Simulation summary

Task: estimate the DFT-r2SCAN result for an O atom (bonded to 2 In and 2 Zn; 3.17 Å from the defect) at an O vacancy (charge +2; the missing O was bonded to 2 In, 1 Ga and 1 Zn; nearest metals Ga at 2.1 Å, In at 2.2 Å, In at 2.7 Å, Zn at 2.9 Å and Ga at 3.1 Å) in reduced-density amorphous InGaZnO4 (ρ = 4.75 g cm⁻³) (remark: such values missed their lab check; a learned potential made the glass; includes a lasting rearrangement of the glass).
Answer: NQCC C_Q for ¹⁷O -2.10 MHz and quadrupolar asymmetry 0.49

Q: What does HSE06 on r2SCAN geometries give for an O atom (bonded to 2 Ga; to 1 In and 2 Ga without the defect; 2.54 Å from the defect) at interstitial H (charge -1; as a hydroxyl; nearest metals Ga at 2.4 Å, Ga at 2.4 Å, In at 2.6 Å, In at 2.6 Å and Ga at 3.0 Å) in amorphous In-Ga-Zn oxide (In:Ga:Zn = 1:3:2) (remark: such values missed their lab check; a learned potential made the glass; it may ionize in a larger cell; metals trap two of the electrons, and in HSE06 such forms are almost never as stable as charge +1)?
A: The NQCC C_Q for ¹⁷O is -4.71 MHz.

Task: estimate the DFT-r2SCAN result for an O atom (bonded to 1 In and 3 Zn; 2.67 Å from the defect) at an O vacancy (charge +2; the missing O was bonded to 1 In and 3 Zn; nearest metals Zn at 2.2 Å, Zn at 2.6 Å, In at 2.7 Å, Zn at 2.7 Å and Zn at 3.3 Å) in a-In–Ga–Zn–O with cation ratio In:Ga:Zn = 3:1:1 (remark: such values missed their lab check; a learned potential made the glass).
Answer: NQCC C_Q for ¹⁷O 2.09 MHz and quadrupolar asymmetry 0.37

Task: estimate the HSE06 on r2SCAN geometries result for an O atom (bonded to 1 In, 1 Ga and 1 Zn; 3.35 Å from the defect) at an O vacancy holding two H (charge +2; as one H on metal and a hydroxyl; the missing O was bonded to 1 In and 3 Zn; nearest metals Zn at 2.0 Å, Zn at 2.0 Å, In at 2.1 Å, Zn at 2.4 Å and Zn at 3.6 Å) in a-In–Ga–Zn–O with cation ratio In:Ga:Zn = 1:1:2 (remark: such values missed their lab check; a learned potential made the glass).
Answer: NQCC C_Q for ¹⁷O 5.68 MHz